At the r²SCAN+rVV10 level, Cl-substituted a-InGaZnO4 (initially bare, 6.0 O nm⁻² replaced, 2 Cl for each) (1.16 nm² cell) (remark: a rebuilt layer, which a real surface needn't reach; from a provisional projection; one patch of a glass that a learned potential made) shows a mean ICOHP of the intact Zn–O back bonds after modification, for surface Zn bonded to 2 added Cl of -1.69 eV.